First-principles data

## hexagonal Li2Sb (space group #190), mobile electrons
HSE06 + spin-orbit coupling results
thermoelectric power at 600 K and a carrier density of 1e+18 cm⁻³: 9 μV K⁻¹
thermoelectric power at 600 K and a carrier density of 1e+19 cm⁻³: 9 μV K⁻¹
thermoelectric power at 600 K and a carrier density of 1e+20 cm⁻³: 11 μV K⁻¹
thermoelectric power at 600 K and a carrier density of 1e+21 cm⁻³: 10 μV K⁻¹